Simulation summary

| Crystal | Case | Method | Remark | Result |
|---|---|---|---|---|
| bare Cu(111) | reaction HfI4 → HfI3* + I* at a full inhibitor layer of butanethiol (bound by BuSH → C4H9S* + ½ H2; 6.1 per nm²), less one molecule per cell,, 1.48 nm² cell | r2SCAN+rVV10 | includes a rearrangement of the surface; the inhibitors move aside, over an unknown barrier | Hf–I distance of the forming or breaking bond in the activated complex 3.66 angstrom; I–Cu distance of the forming or breaking bond in the activated complex 2.76 angstrom |
| amorphous HfO2 with 6.7 OH per nm² | reaction [I]* + HfCp(NMe2)3 → NMe2* + [I]Hf(C5H5)(NMe2)2 (HfCp(NMe2)3 = (cyclopentadienyl)tris(dimethylamido)hafnium) at a full inhibitor layer of iodoethane (bound by EtI → C2H5* + I*; 1.7 per nm²), less one molecule per cell,, 1.19 nm² cell | r2SCAN+rVV10 | one patch of a glass that a learned potential made | TS Hf···I distance, shorter reacting contact 2.98 angstrom; reacting Hf-I distance at the transition state (longer of two) 3.71 angstrom; TS N···Hf distance, shorter reacting contact 2.14 angstrom; reacting N-Hf distance at the transition state (longer of two) 3.22 angstrom |